Calculated properties

Crystal, Space group, Functional, Remark, Formation energy from the elements [eV per atom]
tetragonal Ca₃AsIBr₂, P4/mmm, SevenNet-0 (machine-learned potential), -, -1.76
Rb3ScAl2Sb3H3, R3, r²SCAN, -, -0.51
tetragonal Ag₆TaNbS₈, P4̄m2, r²SCAN, -, -0.59
orthorhombic ScLiGaAl, Pmmm, r²SCAN, -, -0.42
rhombohedral SrCu₄Ag, R3m, r²SCAN, -, 0.06
tetragonal TaZr₃CN₃, P4mm, GGA-PBEsol, -, -1.50
Pb4Br4ICl3, Cm, DFT-LDA, doubtful: it includes the strain energy of another functional's geometry, -1.24
Ga7P3As3Sb, R3m, OFR2, doubtful: it includes the strain energy of another functional's geometry, -0.36
monoclinic BaO₄, C2/c, vdW-DF2, -, -1.55
cubic Ba₂TiGeO₆, Fm3̄m, GGA-PBEsol, -, -2.76
orthorhombic Sc₃NiCu₂, Cmmm, AM05, doubtful: it includes the strain energy of another functional's geometry, -0.31
hexagonal BaCd₃Se₄, P6₃/mmc, r²SCAN, -, -1.03
monoclinic Na₅InO₄, P2/m, r2SCAN+rVV10, -, -1.50
orthorhombic ScPd₂, Fddd, PET-OMat-S (machine-learned potential), -, -0.84
trigonal HfCr₂SiC₄, P3m1, GGA-PBEsol, -, 0.21
GdYO2F2, C2/m, HSE, -, -4.00